First-principles data

Ta2MoPd [P4/mmm]
functional: r2SCAN
average partial charge on tantalum by Bader partitioning: 0.87 e
average partial charge on molybdenum by Bader partitioning: -0.54 e
average partial charge on palladium by Bader partitioning: -1.20 e

NbSnV2 [Ama2, no. 40]
functional: r2SCAN
average partial charge on niobium by Bader partitioning: 0.20 e
average partial charge on vanadium by Bader partitioning: 0.46 e
average partial charge on tin by Bader partitioning: -1.12 e

Au3Pd4Zr [I4/mmm, no. 139]
functional: r2SCAN
average partial charge on zirconium by Bader partitioning: 1.85 e
average partial charge on palladium by Bader partitioning: -0.23 e
average partial charge on gold by Bader partitioning: -0.31 e

TeY5Zn2 [I4/mcm, no. 140]
functional: r2SCAN
average partial charge on yttrium by Bader partitioning: 1.25 e
average partial charge on zinc by Bader partitioning: -2.09 e
average partial charge on tellurium by Bader partitioning: -1.81 e

C16H8O10Sc2 [I4_122, no. 98]
functional: r2SCAN+rVV10
average partial charge on scandium by Bader partitioning: 2.20 e
average partial charge on hydrogen by Bader partitioning: 0.21 e
average partial charge on carbon by Bader partitioning: 0.42 e
average partial charge on oxygen by Bader partitioning: -1.28 e

AlAu4Zn [C2/c, no. 15]
functional: r2SCAN
average partial charge on gold by Bader partitioning: -0.66 e
average partial charge on zinc by Bader partitioning: 0.64 e
average partial charge on aluminum by Bader partitioning: 1.99 e

Cs2NpTe3 [Cmcm, no. 63]
functional: r2SCAN+rVV10
average partial charge on cesium by Bader partitioning: 0.78 e
average partial charge on neptunium by Bader partitioning: 1.54 e
average partial charge on tellurium by Bader partitioning: -1.03 e

In2LaRh3 [P6/mmm, no. 191]
functional: r2SCAN
average partial charge on lanthanum by Bader partitioning: 1.44 e
average partial charge on rhodium by Bader partitioning: -0.77 e
average partial charge on indium by Bader partitioning: 0.44 e

As2BaRh [Fmm2, no. 42]
functional: r2SCAN
average partial charge on barium by Bader partitioning: 1.27 e
average partial charge on rhodium by Bader partitioning: -0.25 e
average partial charge on arsenic by Bader partitioning: -0.51 e

CaGe2Pd2 [P4/nmm, no. 129]
functional: r2SCAN
average partial charge on calcium by Bader partitioning: 1.44 e
average partial charge on palladium by Bader partitioning: -0.73 e
average partial charge on germanium by Bader partitioning: 0.01 e

SbSc6Se5 [C2/m, no. 12]
functional: r2SCAN
average partial charge on scandium by Bader partitioning: 1.58 e
average partial charge on antimony by Bader partitioning: -1.68 e
average partial charge on selenium by Bader partitioning: -1.56 e

CeS4Tl4 [C2/m, no. 12]
functional: r2SCAN+rVV10
average partial charge on thallium by Bader partitioning: 0.54 e
average partial charge on cerium by Bader partitioning: 1.95 e
average partial charge on sulfur by Bader partitioning: -1.03 e

AgBi2Rb5 [R-3m, no. 166]
functional: r2SCAN+rVV10
average partial charge on rubidium by Bader partitioning: 0.69 e
average partial charge on silver by Bader partitioning: -0.52 e
average partial charge on bismuth by Bader partitioning: -1.47 e

MnTeO3 [Pnma]
functional: r2SCAN+U
average partial charge on manganese by Bader partitioning: 1.56 e
average partial charge on tellurium by Bader partitioning: 2.33 e
average partial charge on oxygen by Bader partitioning: -1.30 e

CuSr2Zn3 [Fmmm, no. 69]
functional: r2SCAN
average partial charge on strontium by Bader partitioning: 1.35 e
average partial charge on copper by Bader partitioning: -0.77 e
average partial charge on zinc by Bader partitioning: -0.64 e

CeS6Sc2Tl3 [C2/m, no. 12]
functional: r2SCAN+rVV10
average partial charge on thallium by Bader partitioning: 0.61 e
average partial charge on cerium by Bader partitioning: 1.86 e
average partial charge on scandium by Bader partitioning: 1.87 e
average partial charge on sulfur by Bader partitioning: -1.24 e

AsTi3 [P4_2/n, no. 86]
functional: r2SCAN
average partial charge on titanium by Bader partitioning: 0.69 e
average partial charge on arsenic by Bader partitioning: -2.08 e

Ga5Sc6Zn [Cmmm, no. 65]
functional: r2SCAN
average partial charge on scandium by Bader partitioning: 1.38 e
average partial charge on zinc by Bader partitioning: -1.09 e
average partial charge on gallium by Bader partitioning: -1.44 e

Ti3GaC2 [P63/mmc]
functional: r2SCAN
average partial charge on titanium by Bader partitioning: 1.62 e
average partial charge on gallium by Bader partitioning: -0.94 e
average partial charge on carbon by Bader partitioning: -1.96 e

La3NiO6S3W [P6_3/m, no. 176]
functional: r2SCAN
average partial charge on lanthanum by Bader partitioning: 2.14 e
average partial charge on nickel by Bader partitioning: 0.80 e
average partial charge on tungsten by Bader partitioning: 3.05 e
average partial charge on oxygen by Bader partitioning: -1.24 e
average partial charge on sulfur by Bader partitioning: -0.94 e

Cu5FeSc6 [Immm, no. 71]
functional: r2SCAN
average partial charge on scandium by Bader partitioning: 1.47 e
average partial charge on iron by Bader partitioning: -1.55 e
average partial charge on copper by Bader partitioning: -1.45 e

As2BaCu4 [R-3m, no. 166]
functional: r2SCAN
average partial charge on barium by Bader partitioning: 1.23 e
average partial charge on copper by Bader partitioning: 0.13 e
average partial charge on arsenic by Bader partitioning: -0.87 e

ordered Sr1.5Ca0.5Ge [Ibam, no. 72]
functional: r2SCAN
average partial charge on strontium by Bader partitioning: 1.28 e
average partial charge on calcium by Bader partitioning: 1.27 e
average partial charge on germanium by Bader partitioning: -2.56 e

RbH2I3O9 [P1]
functional: r2SCAN
average partial charge on rubidium by Bader partitioning: 0.90 e
average partial charge on hydrogen by Bader partitioning: 0.65 e
average partial charge on iodine by Bader partitioning: 2.70 e
average partial charge on oxygen by Bader partitioning: -1.14 e